Simulation summary

a single P adatom on Zr(0001) | DFT-PBEsol | nearest-neighbour distance to Zr at the preferred adsorption site: 2.51 Å | h_ad at the global-minimum site (zero at the clean surface's outermost atom): 1.49 Å | absolute value of the Hirshfeld-projected spin moment on the adatom, most stable site: 0.00 μ_B